{"compound": "pristine β-Si3N4(0001)", "system": "surface Si atom (bonded to 3 N, and to N of the adsorbate; 0.3 Å below the adsorbate-free surface's top heavy atom; one of 2 alike) beside intact adsorbed SiH(NMe2)3, coverage 0.67 × 10¹⁴ cm⁻²", "method": "PBEsol ΔSCF on r2SCAN+rVV10 geometries", "remark": "its lab check passed, but had no case like this; the surface is metastable, as it has a lower form; at best metastable, as a reacted form is lower", "Si 2p3/2 binding energy (referenced to the vacuum level of the adsorbate-free surface, calibrated to one measured line) [eV]": 106.79, "Si 2p3/2 core-level shift with respect to the substrate line [eV]": 0.06}
{"compound": "amorphous indium gallium zinc oxide with an atomic ratio of In:Ga:Zn = 1:4:1", "system": "Ga atom (with a share of the trapped electrons; neighbours O at 1.85, 1.89 and 1.91 Å; nearest metal Ga at 2.60 Å; 1.71 Å from the defect) at an O vacancy (charge 0; the missing O was bonded to 3 Ga; nearest metals Ga at 1.4 Å, Ga at 1.7 Å, Ga at 2.4 Å, Ga at 3.5 Å and In at 3.6 Å)", "method": "HSE06 on r2SCAN geometries", "remark": "such values missed their lab check; a learned potential made the glass", "quadrupole interaction constant C_Q of the ⁷¹Ga nucleus [MHz]": -21.6, "asymmetry parameter of the nuclear quadrupole interaction": 0.34}
{"compound": "amorphous indium gallium zinc oxide with an atomic ratio of In:Ga:Zn = 2:1:2", "system": "In atom (bonded to 6 O; to 5 O without the defect; 3.02 Å from the defect) at interstitial H (charge +1; as a hydroxyl; nearest metals In at 2.6 Å, Zn at 2.7 Å, In at 2.7 Å, Ga at 2.7 Å and In at 3.0 Å)", "method": "LAK on r2SCAN geometries", "remark": "such values missed their lab check, which had only other elements; a learned potential made the glass", "quadrupole coupling constant C_Q of ¹¹⁵In [MHz]": -337}
{"compound": "gallium phosphide", "system": "Zn interstitial migration, path: the lowest for long-range travel, charge +2", "method": "r²SCAN", "remark": "not checked against measurements", "E_m(ΔV/V_0 = -1.5%, hydrostatic strain) [eV]": 0.627, "E_m(ΔV/V_0 = +1.5%, hydrostatic strain) [eV]": 0.637, "activation energy for migration in the most favorable orientation, (001) biaxial strain of -2% [eV]": 0.621, "activation energy for migration in the most favorable orientation, (001) biaxial strain of +2% [eV]": 0.628, "lowest migration barrier over all orientations with uniaxial stress along [110] giving -1% strain [eV]": 0.619, "lowest migration barrier over all orientations with uniaxial stress along [110] giving +1% strain [eV]": 0.624}
{"compound": "the aqueous reaction H3PO4 + Sc(OH)2(OScCl2(H2O))(H2O) → ScCl2(OP(O)(OH)2)(H2O) + Sc(OH)3(H2O)", "system": "undissociated molecules at 1 mol/L in pure water, no explicit solvent", "method": "r2SCAN-D4/SMD//B3LYP-D4", "remark": "checked against only a few measurements", "Δ_rG(25 °C) [kJ mol⁻¹]": 8.5}
{"compound": "bixbyite indium oxide", "space_group": "Ia-3, No. 206", "system": "N–Zn complex (NO–ZnIn), charge +2, spin 1, on the In site with 6 O at a mean 2.19 Å, about C1 symmetry, nucleus: In with 5 O at 2.10 to 2.17 Å, 2.64 Å from the atom with the most spin", "method": "HSE06", "remark": "the isotropic part lacks core polarization", "¹¹⁵In isotropic hyperfine constant [MHz]": -8.67, "axial hyperfine parameter b for indium-115 (with A∥ = a + 2b) [MHz]": 5.09}
{"compound": "3-layer stack of α-In2Se3 (fourfold side down) in AbBcA CaAbC BcCaB stacking", "system": "stacking order: bottom → top, anions: uppercase", "method": "r2SCAN+rVV10", "remark": "not checked against measurements; rough, as the gap is nearly or fully closed", "fraction of the CBM probability density in layer 2 from the bottom [%]": 0.00, "fraction of the CBM probability density in layer 3 from the bottom [%]": 100}
{"compound": "surface-hydroxylated bixbyite-structured Y2O3(111) bearing 3.1 bridge-bonded OH per nm²", "system": "C atom (in C3H9Si; bonded to 3 H and Si; C-Si 1.88 Å) of reacted SiMe3Cl (split into C3H9Si (on O) and Cl (on Y)), coverage 0.52 × 10¹⁴ cm⁻²", "method": "r2SCAN on r2SCAN+rVV10 geometries", "remark": "other products may be lower", "ground-state Bader charge of C [e]": -0.69, "final-state partial charge on C from Bader analysis, including the charge of the core hole [e]": -1.38, "Bader electron gain ΔN of the adsorbate in response to core ionization (overestimates the transferred charge)": 0.09}
{"compound": "the reaction MoH2Cp2* → MoHCp2* + H* on Mo(321) precovered with 6.6 CO per nm²", "system": "1.67 nm² cell", "method": "optB88-vdW//rev-vdW-DF2", "remark": "the same calculation in rev-vdW-DF2 missed its lab check on clean surfaces' barriers; an adsorbate's ring lies on the surface, and has nearly left its metal", "intrinsic activation energy of the surface step, from the adsorbed reactant [eV]": 0.58}
{"compound": "Ge(111) with one H on each top Ge atom", "system": "etch step (*Ge)GeF3 + F(g) → *Ge• + GeF4(g) (F• breaking the last Ge-Ge back bond; once the site has reacted with 2 HF), surface unit cell of 1.25 nm²", "method": "r2SCAN+rVV10", "remark": "not checked against measurements; its electronic state is in doubt", "ΔE (separated reactants → separated products) [eV]": -2.96, "reaction energy with products still adsorbed, relative to the separated reactants [eV]": -3.27, "E_des of the gaseous product [eV]": 0.31}
{"compound": "aqueous complex formation ([Hf(OH)2(H2O)6]^2+ + C6H6O3 = [Hf(C6H5O3)(OH)(H2O)4]^2+ + 3 H2O)", "system": "ligand, in any protonation state: maltolate", "method": "ωB97M-V/SMD//B3LYP-D4 with 12 explicit outer waters", "remark": "not checked against measurements, and ωB97M-V/SMD's mean absolute error on binding constants is 2.5 log units", "log K at 25 °C": 10.4, "standard-state reaction Gibbs free energy (25 °C) [kJ mol⁻¹]": -59.6}
{"compound": "α-Al2O3", "space_group": "R-3c", "system": "Ga on Al's site next to N on O's site, charge +2, spin 1/2, about C1 symmetry, nucleus: Al with 5 O at 1.84 to 1.98 Å and 1 N at 1.96 Å, 1.96 Å from the atom with the most spin", "method": "PBEsol on HSE06 geometries", "²⁷Al quadrupolar coupling constant [MHz]": 4.40, "spin density integrated over the atom's Voronoi cell [electrons]": -0.003}
{"compound": "(101) face of alpha-cristobalite SiO2 carrying 4.9 hydroxyls per square nanometre as single silanols", "system": "C atom (in C10H25HfN2O; bonded to 3 H and C; one of 5 alike) of the adsorbed product of the step O-Hf(NEtMe)3* + tBuOH → O-Hf(NEtMe)2(OtBu)* + HNEtMe (earlier: Hf(NEtMe)4 binds at O-H and loses NEtMe as HNEtMe), coverage 0.61 × 10¹⁴ cm⁻²", "method": "HSE06 ΔSCF on r2SCAN+rVV10 geometries", "remark": "not checked against measurements; the product may have lower forms", "core-level C 1s binding-energy shift (relative to C bonded to 3 H and C in gaseous tBuOH) [eV]": -0.55}
{"compound": "surface-fluorinated (-111)-oriented monoclinic HfO2 (fluorine areal density 18.3 nm⁻²)", "system": "surface F atom (bonded to 3 Hf; 3.6 Å below the adsorbate-free surface's top heavy atom; one of 2 alike) beside intact adsorbed NMe3, coverage 0.76 × 10¹⁴ cm⁻²", "method": "r2SCAN ΔSCF on r2SCAN+rVV10 geometries", "remark": "its lab check passed, but had no case like this; the surface is metastable, as it has a lower form; a bond of the surface opens", "F 1s binding energy (referenced to the vacuum level of the adsorbate-free surface, calibrated to one measured line) [eV]": 692.84}
{"compound": "reaction AlH(CH3)2* → AlH(CH3)* + CH3* on the Al/Ni termination of NiAl(110) precovered by CH2CHCH2 at 3.2 per nm²", "system": "0.94 nm² surface supercell", "method": "r2SCAN+rVV10//rev-vdW-DF2", "remark": "this method puts whole depositions too far uphill", "reaction energy at infinite separation of the adsorbed species [eV]": 0.09}
{"compound": "bare w-ZnO(10-10)", "system": "Cl atom (bonded to 2 Zn of the surface) of the adsorbed product of the step SiCl3* → SiCl2* + Cl* (earlier: Si2Cl6 dissociates at its bond to SiCl3; SiCl3 = trichlorosilyl), coverage 0.75 × 10¹⁴ cm⁻²", "method": "r2SCAN+rVV10", "remark": "the product may have lower forms", "shortest Cl–Zn bond length to the surface [angstrom]": 2.33, "longest Cl–Zn bond length to the surface [angstrom]": 2.36, "vertical position with respect to the top non-H surface atom prior to adsorption [angstrom]": 1.8}
{"compound": "amorphous In-Ga-Zn oxide (In:Ga:Zn = 1:2:1)", "system": "O atom (neighbours Ga at 1.75 Å (which has 3 O), Zn at 1.98 Å (4 O), In at 2.25 Å (6 O); 3.41 Å from the defect) at an O vacancy (charge +2; the missing O was bonded to 2 In and 1 Ga; nearest metals Ga at 2.4 Å, In at 2.4 Å, In at 2.4 Å, Zn at 3.0 Å and In at 3.6 Å), 1 eV broadening, energy scale calibrated to ZnO's measured peak", "method": "r2SCAN with half a core hole", "remark": "such values missed their lab check; a learned potential made the glass", "oxygen K-edge photoabsorption onset (defined by σ reaching 0.25 Mb) [eV]": 530.58, "intensity-weighted mean energy of the O K-edge absorption (528–548 eV) [eV]": 538.40, "1st peak energy in O K-XANES (of 4 peaks) [eV]": 534.7, "O K-edge XAS peak position (peak 2 of 4) [eV]": 537.8, "photon energy at the 3rd of 4 O K-edge absorption maxima [eV]": 539.7, "position of the 4th of 4 absorption peaks at the O K edge [eV]": 543.4}
{"compound": "OH-terminated m-ZrO2(-111) (4.5 bridging OH nm⁻²)", "system": "Si atom (bonded to 2 Cl and Si, and to 2 O of the surface) of intact adsorbed Si2Cl6, coverage 0.75 × 10¹⁴ cm⁻²", "method": "HSE06 ΔSCF on r2SCAN+rVV10 geometries", "remark": "not checked against measurements; partly dissociated, with a bond stretched by over 18%; a bond of the surface opens", "Si 2p3/2 CLS vs. the Si site with 3 Cl and one Si as bonded neighbors in gas-phase Si2Cl6 [eV]": -2.18}
{"compound": "acetic acid adsorbed on bare TiC(100)", "system": "coverage 0.82 per nm², intact", "method": "rev-vdW-DF2", "remark": "the same calculation in r2SCAN+rVV10 missed its lab check", "E_ads (negative for stable adsorption) [eV]": -0.98}
{"compound": "amorphous In-Ga oxide (In:Ga = 1:5)", "system": "O atom (bonded to 1 In and 2 Ga; to 2 In and 2 Ga without the defect; 3.29 Å from the defect) at interstitial H (charge -1; as a hydroxyl; nearest metals Ga at 2.3 Å, Ga at 2.7 Å, Ga at 2.7 Å, Ga at 2.7 Å and In at 2.8 Å)", "method": "r²SCAN", "remark": "not checked against measurements; a learned potential made the glass; metals trap two of the electrons, and in HSE06 such forms are almost never as stable as charge +1; includes a lasting rearrangement of the glass; without the cell's charged background, about 0.2 eV higher per unit of positive charge; with the core hole its sign may differ", "O 1s BE shift (initial state only) vs. mean O BE of the defect-free film [eV]": -0.67, "initial-state O 1s core-level shift (CLS) from the same atom's binding energy in the pristine structure [eV]": -0.38}
{"compound": "gaseous SiMe3(hfac)", "system": "name: (hexafluoroacetylacetonato)trimethylsilane", "method": "binary-encounter-Bethe (BEB) theory on G0W0 levels//ωB97X-D3(BJ)", "remark": "not checked against measurements", "total electron-impact ionization cross section at 100 eV [Å²]": 29.8, "total electron-impact ionization cross section at 200 eV [Å²]": 25.5, "total electron-impact ionization cross section at 500 eV [Å²]": 15.9, "total electron-impact ionization cross section at 1000 eV [Å²]": 9.93}
{"compound": "Ni2Al3", "space_group": "P-3m1", "system": "antisite disorder, long-range order parameter 0.50, where 1 is ordered and 0 random", "method": "PBEsol", "remark": "the lattice partly rebuilt itself on relaxing; not fully relaxed", "rms displacement u_rms of atoms from their lattice sites [angstrom]": 0.63, "ε₁,max over all cells, relative to the perfect crystal at equal volume, ±2 points [%]": 0.5}
{"compound": "orthorhombic Sb2Se3", "space_group": "Pnma", "system": "interstitial W", "method": "r2SCAN+rVV10", "net atomic charge of W from Bader analysis, defect charge state +6 [e]": 1.45, "net atomic charge of W from Bader analysis, defect charge state +5 [e]": 1.39, "net atomic charge of W from Bader analysis, defect charge state +4 [e]": 1.30, "net atomic charge of W from Bader analysis, defect charge state +3 [e]": 1.17, "net atomic charge of W from Bader analysis, defect charge state 0 [e]": 0.94, "net atomic charge of W from Bader analysis, defect charge state -1 [e]": 0.91}
{"compound": "ferroelectric lithium tantalate", "space_group": "R3c, No. 161", "system": "Rh-on-Li substitution (RhLi)", "method": "DD-RSH-CAM", "nearest-neighbor Rh-O distance (charge state 0) [angstrom]": 2.27, "displacement of Rh from the lattice site in charge state 0 [angstrom]": 0.21, "nearest-neighbor Rh-O distance (charge state -2) [angstrom]": 2.01, "displacement of Rh from the lattice site in charge state -2 [angstrom]": 0.89}